First-principles data

cryolite (Na3AlF6) was studied in PET-MAD corrected by r²SCAN, by classical dynamics, where its activation energy of Na's diffusion with 2% of its sites empty, in dynamics under a potential corrected by DFT equals 0.40 eV.
rhombohedral Na4BaO3 (R-3) (element: Na, temperature: 600, vacancies: 2) was studied in PET-MAD corrected by r²SCAN, by classical dynamics (remark: the mean slope of a curved Arrhenius plot), where its activation energy of Na's diffusion with 2% of its sites empty, in dynamics under a potential corrected by DFT equals 0.32 eV.